DFT results

[DFT-r2SCAN] Au2Cu2Ti (space group #12): reflectance at 450 nm = 51 %, reflectance at 550 nm = 52 %, reflectance at 633 nm = 53 %, reflectance at 650 nm = 53 %
[DFT-r2SCAN] Bi2ClO4Yb (space group #123): elastic shear modulus = 42.6 GPa, elastic modulus = 108 GPa, Poisson's ratio = 0.27, D_calc = 8.71 g/cm^3, inverse volume compressibility = 70.7 GPa, elastic anisotropy index Aᵁ = 1.8
[DFT-r2SCAN] Sc2Zn3Al3 (space group Pm): N(E_F) = 0.43 per eV per atom
[DFT-r2SCAN] Sr3(AsO4)2 (space group P21/c): computed energy band gap = 4.59 eV
[DFT-r2SCAN] IrO4Pd (space group #10), 193Ir Mössbauer parameters: Ir isomer shift relative to Ir metal = -0.39 mm/s
[DFT-r2SCAN] As4Co6Mg (space group #187): occupation n_3d per Co atom = 8.0, occupied Co 3d band centre relative to E_F = -1.95 eV, occupation n_4s per As atom = 1.6, occupied As 4s band centre relative to E_F = -12.44 eV, occupation n_4p per As atom = 3.9, occupied As 4p band centre relative to E_F = -4.95 eV
[DFT-r2SCAN] Zr4W3 (space group P6/mmm): ΔE_f = 0.03 eV atom⁻¹
[r2SCAN+rVV10] Br8CsPa2 (space group #2): occupation n_5p per Cs atom = 6.0, Cs 5p-band center vs. VBM (occupied states) = -9.15 eV, occupation n_6d per Pa atom = 2.2, occupation n_5f per Pa atom = 1.9, Pa 5f-band center vs. VBM (occupied states) = -1.09 eV, occupation n_4p per Br atom = 5.3
[r2SCAN+rVV10] AgBaS3Sm (space group #63): hole effective mass along [100] = 0.54 m₀, effective mass of holes in the c direction = 1.1 m₀, hole effective mass along the b axis = 1.3 m₀
[r2SCAN+rVV10] C8H10CuN8O6 (space group #2): effective density of states for holes at T = 300 K = 1.2e+21 per cm³, splitting between the top valence band and the next same-spin band = 0.11 eV, absolute energy difference between the majority- and minority-spin VBMs = 0.07 eV
[r2SCAN+rVV10] Cd2I7Tl3 (space group #55): average volume of thallium atoms by Bader partitioning = 32.0 Å3, average volume of cadmium atoms by Bader partitioning = 21.4 Å3, average volume of iodine atoms by Bader partitioning = 45.2 Å3
[DFT-r2SCAN] Mo3W (space group #166): bulk modulus = 285 GPa
[r2SCAN+U] F6RbTl2V (space group #14): formation energy relative to the convex hull = 4 meV per atom, D_calc = 5.84 g/cm^3, ΔE_f with SOC = -2.658 eV atom⁻¹
[r2SCAN+rVV10] SnTe3Y4 (space group #139): reflectance at 450 nm = 31 %, reflectance at 550 nm = 34 %, reflectance at 633 nm = 33 %, reflectance at 650 nm = 33 %
[r2SCAN+rVV10] CsNaTlSb (space group R3m): ΔE_f = -0.43 eV atom⁻¹
[DFT-r2SCAN] CuNiZr (space group #107): first-neighbor distance r(Zr–Cu) = 2.63 angstrom, first-neighbor distance r(Ni–Cu) = 2.68 angstrom
[DFT-r2SCAN] NiCu6 (space group R-3m): absorptive part of the interband relative permittivity at 3 eV = 7.2, absorptive part of the interband relative permittivity at 5 eV = 5.3
[DFT-r2SCAN] Cu2La3Si3 (space group #63): V/N = 22.6 Å^3/atom
[DFT-r2SCAN] Y4PdAu3 (space group Pmm2): N(E_F) = 0.64 per eV per atom
[DFT-r2SCAN] Ca2Pt3Sr2 (space group #166): first-neighbor distance r(Ca–Pt) = 2.98 angstrom, first-neighbor distance r(Sr–Pt) = 3.07 angstrom
[DFT-r2SCAN] Ta5Nb4Pd (space group P4/mmm): reflectance at 450 nm = 49 %, reflectance at 550 nm = 56 %, reflectance at 633 nm = 61 %, reflectance at 650 nm = 63 %
[DFT-r2SCAN] NaO8S2Tm (space group #11): electron band mass = 2.30 m₀
[r2SCAN+U+rVV10] Cl6CsMnNa (space group #149): ab-plane hole mass = 25 m₀, effective mass of holes in the c direction = 30 m₀
[DFT-r2SCAN] AlBO3 (space group #62): formation energy relative to the convex hull = 49 meV per atom, cohesive energy of the solid = 6.57 eV atom⁻¹, D_calc = 3.49 g/cm^3